Calculated properties

Ca2RhRuO6 (P21/c) by r2SCAN meta-GGA -> effective valence band density of states (300 K) 2.1e+20 cm^-3, E(VB) − E(VB−1) in the spin channel of the valence-band maximum 0.00 eV, energy offset to the valence-band maximum of the other spin channel 0.01 eV
Al₄Ba₂Ga₃Ge (P4̄m2, no. 115) by r2SCAN meta-GGA -> real dielectric function ε1(633 nm) 5.3, imaginary part of the relative permittivity at 633 nm 28
F₁₂Hf₃K₂O (R3̄m, no. 166) by r²SCAN shifted to the HSE06 gap -> photon energy at which the direct absorption coefficient reaches 1 μm⁻¹ 8.53 eV, calculated optical absorption onset relative to Eg 0.01 eV, photon energy at which the direct absorption coefficient reaches 10 μm⁻¹ 8.53 eV, α_direct at λ = 589 nm 0.00 per μm, limiting efficiency of a 0.5-micrometre-thick solar cell based on the direct absorption spectrum 0.0 %
FeMo₃Ta₄ (Pmmm, no. 47) by r2SCAN meta-GGA -> g(EF) 0.53 per eV per atom
BiRbSeTe (R3m, no. 160) by r²SCAN + spin-orbit coupling -> spin splitting of the valence band 50 meV, energy separation of the spin-split conduction bands 0.00 meV, k-linear conduction-band spin-splitting coefficient 0.07 eV Å
NbScSi (I4/mmm, no. 139) by r2SCAN meta-GGA -> magnetic moment per atom 0.00 Bohr magnetons per atom
MoFePt6 (P4/mmm) by r2SCAN meta-GGA -> formation energy from the elements -0.26 eV/atom
Cr₂MoO₆V (R3, no. 146) by r²SCAN+U -> Vzz at the V nucleus 8.67 ×10²¹ V/m², V quadrupolar asymmetry parameter ηQ 0.00, modulus of the vanadium nuclear quadrupole coupling e²Qq/h 10.9 MHz, highest pure quadrupole resonance frequency of vanadium 2.34 MHz, Vzz at the Mo nucleus 0.23 ×10²¹ V/m², Mo quadrupolar asymmetry parameter ηQ 0.00
Na4BeH6 (Cc) by r2SCAN meta-GGA -> conduction-band effective mass 2.30 m₀
AlSe (P6₃mc, no. 186) by r²SCAN + spin-orbit coupling -> SOC-corrected r2SCAN band gap 1.48 eV
La5Ru3Ge2 (I213) by r2SCAN meta-GGA -> Vzz at the Ru nucleus 14.8 ×10²¹ V/m², Ru quadrupolar asymmetry parameter ηQ 0.93, modulus of the ruthenium nuclear quadrupole coupling e²Qq/h 165 MHz, highest pure quadrupole resonance frequency of ruthenium 44.0 MHz, Vzz at the Ge nucleus 1.37 ×10²¹ V/m², Ge quadrupolar asymmetry parameter ηQ 0.00
Mg₂O₁₃Sn₉ (C2/m, no. 12), 119Sn Mössbauer effect by r2SCAN meta-GGA -> mean isomer shift δ with respect to CaSnO₃ or SnO₂ 1.92 mm/s
RbCeAuSe3 (Cmcm) by r²SCAN+rVV10 -> formation energy from the elements -1.39 eV/atom
Br₈In₂Ta (P1̄, no. 2) by r²SCAN+rVV10 -> conduction-band effective mass 0.38 m₀
Cl₈Cs₂Th (C2/m, no. 12) by r²SCAN+rVV10 shifted to the HSE06 gap -> long-wavelength index of refraction 1.71, clamped-ion dielectric permittivity ε(∞) 2.92, real part of the complex refractive index at 589 nm 1.74, long-wavelength refractive-index anisotropy 0.248, double refraction for 589 nm light 0.290, Abbe number Vd 28
CaAu2In3 (Pmc21) by r2SCAN meta-GGA -> first-neighbor distance r(Au–In) 2.71 Å, first-neighbor distance r(Ca–Au) 3.08 Å